Calculated properties

We ran r2SCAN+rVV10 on a C atom (bonded to 3 H and N; one of 3 alike) of intact adsorbed AlH3(NMe3) on bare NiSi(010), in the setting Pnma, whose b is the shortest axis (coverage 0.89 per nm²) (remark: the thin slab distorts; the surface is metastable, as it has a lower form; at best metastable, as a reacted form is lower) and found that its C–H bond length is 1.09 angstrom, its C–N bond length is 1.48 angstrom and its vertical position with respect to the top non-H surface atom prior to adsorption is 3.9 angstrom.
We ran r2SCAN ΔSCF on r2SCAN+rVV10 geometries on a Ti atom (in ClTi; bonded to Cl, and to 4 Mo of the surface) of the adsorbed product of the step TiCl2* → TiCl* + Cl* (earlier: TiCl4 dissociates at its bond to Cl, then the fragment gives Cl to the face) on clean Mo(110) surface (surface coverage 0.89 nm⁻²) (remark: its lab check passed, but had no case like this; its calibration, in a metal, may not carry over; the product may have lower forms; less sure for a transition metal in a compound) and found that its Ti 2p3/2 XPS peak position on a Fermi-referenced binding-energy scale calibrated with one measured line is 453.86 eV.